Computed values

We ran PBEsol+D3(BJ) on a (110) slab of KCuH2 [C2/m, no. 12] (8.3 Å thick film) and found that its EA is 1.7 eV.
When a neutral Si-on-Mn antisite (next to 8 Mn and 4 Si) in Mn6GeSi [P4/mmm] (32-atom cell, from the pure elements) is calculated with DFT (r2SCAN) (remark: doubtful: the cells may be in different spin or electronic states, so their differences needn't come from the stated change), the ΔEf is -1.2 eV.
We ran hybrid DFT (HSE06) on a (11-20) slab of CsIBr2 [R-3m, no. 166] (9.6 Å thick film) and found that its calculated direct band gap is 2.950 eV.
We ran hybrid DFT (HSE06) on O-site S (2-fold site) in PdHgRh2O6 [Cmmm, no. 65] (1 out of 18) and found that its density of states N(E) averaged over approximately EF ± 0.4 eV is 0.347 states/eV per atom.
When a (001) slab of KAsF6 [C2/m, no. 12] (12.6 Å thick film) is calculated with HSE12, the calculated band gap is 9.0 eV.
When BaGeOsO6 [P312, no. 149] is calculated with MACE-MPA-0 (machine-learned potential), the C44 is 28.28 GPa, the VRH Poisson's ratio is 0.328, the longitudinal wave velocity of the polycrystalline aggregate is 4.621 km/s, the transverse elastic wave velocity in the polycrystal is 2.338 km/s and the ΘD (elastic) is 315.2 K.
We ran DFT-PBEsol on Ag-site Li in La5Ag2Sb [I4/mcm, no. 140] (1 out of 8) and found that its density of states N(E) averaged over approximately EF ± 0.4 eV is 1.298 states/eV per atom.
We ran DFT-PBEsol on a (101) slab of Mg2NbPd3 [P4/mmm, no. 123] (5.6 Å thick film) and found that its γ_surf is 1.8 J m⁻².